fluorite PtAl2(110) with 8.1 O atoms per nm², deposited at random and annealed, averaged over 2 configurations, surface cell area 148 Å² by PBEsol + spin-orbit coupling + Boltzmann transport (remark: the same calculation in r2SCAN missed its lab check on pure metals) -> surface diffuseness 1 − p (0 = fully specular) 0.852, ⟨Δρ·d⟩ per surface, average over current directions, thick film 13.15 μΩ cm nm, surface-scattering contribution to the resistivity–thickness product per surface, thick-film limit, current along [1-10] 13.02 μΩ cm nm, surface-scattering contribution to the resistivity–thickness product per surface, thick-film limit, current along [001] 13.28 μΩ cm nm